Computed values

When a Ga atom (bonded to 5 O at 1.83 to 2.10 Å) in amorphous GaZnO_x (Ga/Zn = 5/1) (melt-quench model no. 8, without defects) is calculated with r2SCAN with semicore states (remark: such values missed their lab check; a learned potential made the glass; the sign means little, as η is near 1), the C_Q (e²qQ/h) of ⁷¹Ga is 25.6 MHz.